Formula & Symmetry & Case & Functional & Result \\
\hline
IrPtNi₂Al₄ intermetallic & I4mm, #107 & - & HSE06 hybrid DFT & density of states within about 0.2 eV of the Fermi level 0.282 states/eV per atom \\
Cd₂PbSeTe₂ & P3m1, #156 & at 0.5 GPa & r2SCAN+SOC & volume 36.0 Å³/atom \\
Cs2MgSnSe4 & I-42m & - & B1WC & volume 31.8 Å³/atom \\
Br₂GeI₂Rb₂ & I4/mmm, #139 & - & DFT (PBEsol) & elastic constant C13 5.96 GPa; elastic constant C33 28.57 GPa; elastic constant C44 2.80 GPa; Poisson's ratio (Hill average) 0.314; longitudinal speed of sound in a polycrystal 2.512 km/s; transverse speed of sound in a polycrystal 1.308 km/s \\